A neutral missing Pt atom (next to 8 Pt and 4 W) in WPt₆Ag (P4/mmm) (32-atom cell, chemical potentials of the pure elements) was studied in LAK (remark: doubtful: it includes the strain energy of another functional's geometry), where its E_form equals 0.3 eV.

A neutral Sr interstitial in Sr8Sb5S (I-4) (28-atom cell, from the pure elements) was studied in BEEF-vdW (remark: doubtful: it includes the strain energy of another functional's geometry), where its E_form equals 0.4 eV.